2H-MoS2 (P63/mmc), Se on S's site next to interstitial H, 2H polytype, at the measured lattice, charge -1, atom: S with 1 H at 1.44 Å and 3 Mo at 2.43 to 2.73 Å, 1.4 Å from the defect by r2SCAN ΔSCF (remark: such values missed their lab check, which had only other elements) => change in sulfur 2p binding energy from its perfect-crystal value 0.06 eV, S 2p BE shift due to initial-state effects, relative to the perfect lattice -0.03 eV, screening contribution to the S 2p binding-energy shift with respect to the pristine crystal 0.09 eV
zinc-blende ZnS (F-43m, no. 216), point defect Pb_Zn, charge 0, atom: S with 3 Zn at 2.31 Å and 1 Pb at 2.74 Å, 2.7 Å from the defect by PBEsol ΔSCF on r2SCAN geometries (remark: such values missed their lab check, which had only other elements) => change in sulfur 2p binding energy from its perfect-crystal value -0.49 eV